We ran r2SCAN+rVV10 on RbH2SeI (space group Pmma) and found that its quadrupole coupling size (I) is 71.7 MHz and its highest NQR line (I) is 20.3 MHz.
We ran r2SCAN meta-GGA on Sc3HfZr (space group C2/m) and found that its quadrupole coupling size (Zr) is 26.6 MHz and its highest NQR line (Zr) is 7.55 MHz.
When KMgPaTe3 (space group P2_1/m) is calculated with r2SCAN+rVV10, the quadrupole coupling size (Mg) is 2.32 MHz and the highest NQR line (Mg) is 0.622 MHz.
When LiSr2Fe2N3 (space group C2/c) is calculated with r2SCAN meta-GGA, the quadrupole coupling size (Sr) is 40.0 MHz, the highest NQR line (Sr) is 6.43 MHz, the field gradient Vzz (Fe) is 10.1 ×10²¹ V/m² and the field gradient's asymmetry (Fe) is 0.67.